Calculated properties

crystal, symmetry, system, theory, remark, result
ScS, P63/mmc, -, r2SCAN, -, D(E) averaged from about 0.4 eV below to about 0.4 eV above EF 0.548 states/eV per atom
L12 VCo3, -, "hafnium incorporated on the vanadium sublattice, with 25% hafnium", r2SCAN+SOC, -, D(E) averaged from about 0.4 eV below to about 0.4 eV above EF 0.920 states/eV per atom
Co9Ag7, "P3m1, #156", "nickel incorporated on the cobalt sublattice (site 8 of 9), with 11.1% nickel", r2SCAN, -, D(E) averaged from about 0.4 eV below to about 0.4 eV above EF 0.666 states/eV per atom; spin polarisation near the Fermi level -60.57 %; total spin magnetic moment of the cell 15.71 μ_B; largest local magnetic moment (spin contribution) 2.034 μ_B
Pt11In5, "P2/m, #10", "neutral platinum monovacancy (site 6 of 7), simulation box of 32 atoms", GAM, -, D(E) averaged from about 0.4 eV below to about 0.4 eV above EF 0.456 states/eV per atom
Ca6CuPdGa6Sn4, "P-62m, #189", -, PBEsol, -, D(E) averaged from about 0.4 eV below to about 0.4 eV above EF 0.319 states/eV per atom
HfTaSi2C4, "P3m1, #156", "nitrogen incorporated on the carbon sublattice (next to 3 Hf and 1 Ta), with 6.25% nitrogen", vdW-DF3-opt2, -, D(E) averaged from about 0.4 eV below to about 0.4 eV above EF 0.249 states/eV per atom
Ru4Zn2SnGe, "P4/mmm, #123", "lead incorporated on the tin sublattice, 1 in every 4 substituted", r2SCAN+rVV10+SOC, -, D(E) averaged from about 0.4 eV below to about 0.4 eV above EF 0.882 states/eV per atom
TaNb4VN6, R3, -, r2SCAN-L, -, D(E) averaged from about 0.4 eV below to about 0.4 eV above EF 0.227 states/eV per atom
Ti3Al7, "P-1, #2", "gallium incorporated on the aluminum sublattice (site 3 of 4), 1 in every 21 substituted", rev-vdW-DF2, -, D(E) averaged from about 0.4 eV below to about 0.4 eV above EF 0.463 states/eV per atom
Y4AgIn, P4/mmm, "Cu substituting for Ag, 1 in 4", r2SCAN, -, D(E) averaged from about 0.4 eV below to about 0.4 eV above EF 1.127 states/eV per atom
CaAu6Ge2, "P4/mmm, #123", "neutral interstitial calcium, simulation box of 36 atoms", r2SCAN, -, D(E) averaged from about 0.4 eV below to about 0.4 eV above EF 0.293 states/eV per atom
TiPt4S3Se7, Cm, "Sb substituting for Se (site 5 of 7), 7.14% Sb", MS-B86bl, -, D(E) averaged from about 0.4 eV below to about 0.4 eV above EF 0.173 states/eV per atom
Sc3Ga, Pm-3m, -, r2SCAN, -, D(E) averaged from about 0.4 eV below to about 0.4 eV above EF 1.339 states/eV per atom
MoReS2Te2, "P3m1, #156", "bismuth incorporated on the rhenium sublattice (site 1 of 2), 1 in every 6 substituted", r2SCAN+D3(BJ), -, D(E) averaged from about 0.4 eV below to about 0.4 eV above EF 0.393 states/eV per atom
Sr2Ag3AlSn4, "P-4m2, #115", -, BEEF-vdW, -, D(E) averaged from about 0.4 eV below to about 0.4 eV above EF 0.289 states/eV per atom
CaBSi, "P-6m2, #187", "carbon incorporated on the boron sublattice, with 12.5% carbon", PBEsol, -, D(E) averaged from about 0.4 eV below to about 0.4 eV above EF 0.327 states/eV per atom
Sc2Ni3Ge, P63/mmc, -, PBEsol, -, D(E) averaged from about 0.4 eV below to about 0.4 eV above EF 0.627 states/eV per atom
Y2PdAg, P4/mmm, "neutral Y vacancy, 32-atom cell", r2SCAN, -, D(E) averaged from about 0.4 eV below to about 0.4 eV above EF 0.677 states/eV per atom
Hf2Zr3Ti5Zn10, "I4mm, #107", -, r2SCAN+rVV10, -, D(E) averaged from about 0.4 eV below to about 0.4 eV above EF 0.544 states/eV per atom; HfZr4Zn5–HfTi4Zn5 mixing energy (P4/mmm endmembers as reference) 10.43 meV atom⁻¹
CaPd3Au2, "P6/mmm, #191", -, rev-vdW-DF2, -, D(E) averaged from about 0.4 eV below to about 0.4 eV above EF 0.583 states/eV per atom
NbRh, "P4/mmm, #123", "indium incorporated on the niobium sublattice, with 25% indium", LDA, -, D(E) averaged from about 0.4 eV below to about 0.4 eV above EF 0.780 states/eV per atom
Pd3SeSTe4, "Cm, #8", -, HSE06, -, D(E) averaged from about 0.4 eV below to about 0.4 eV above EF 0.352 states/eV per atom
Au9AgIn2, "P4/mmm, #123", -, r2SCAN+SOC, -, D(E) averaged from about 0.4 eV below to about 0.4 eV above EF 0.309 states/eV per atom
Mo5RuIrAl, "Pmm2, #25", "neutral iridium monovacancy, simulation box of 32 atoms", r2SCAN+SOC, -, D(E) averaged from about 0.4 eV below to about 0.4 eV above EF 0.710 states/eV per atom
Sc2TiZnN, "P4/mmm, #123", -, HISS, -, D(E) averaged from about 0.4 eV below to about 0.4 eV above EF 0.331 states/eV per atom
Ba2Sr3Al5Sn, "P-6m2, #187", "cadmium incorporated on the aluminum sublattice (3-fold site), 1 in every 20 substituted", BEEF-vdW, doubtful, D(E) averaged from about 0.4 eV below to about 0.4 eV above EF 0.413 states/eV per atom
Ni6Cu7Al, "Amm2, #38", -, r2SCAN, -, D(E) averaged from about 0.4 eV below to about 0.4 eV above EF 0.790 states/eV per atom; spin polarisation near the Fermi level -39.68 %; largest local magnetic moment (spin contribution) 0.564 μ_B
Ti5TaRu6, "Immm, #71", -, PBEsol, -, D(E) averaged from about 0.4 eV below to about 0.4 eV above EF 0.451 states/eV per atom; VRH shear modulus G 117.5 GPa; Hill Young's modulus EH 303.5 GPa; Voigt-Reuss-Hill Poisson ratio ν_VRH 0.291; polycrystalline longitudinal elastic wave velocity vl 6.350 km/s; S-wave velocity of the polycrystalline material 3.447 km/s
ZrNbGe2Sb2, "P4mm, #99", -, TPSS, -, D(E) averaged from about 0.4 eV below to about 0.4 eV above EF 0.314 states/eV per atom
Sc4CuTe, "P21/m, #11", -, optB88-vdW, -, D(E) averaged from about 0.4 eV below to about 0.4 eV above EF 1.151 states/eV per atom
YRu2Ge2, "I4/mmm, #139", -, PBEsol, -, D(E) averaged from about 0.4 eV below to about 0.4 eV above EF 0.553 states/eV per atom
GeSi3C3Sn, "P3m1, #156", -, HSE06, -, D(E) averaged from about 0.4 eV below to about 0.4 eV above EF 0.099 states/eV per atom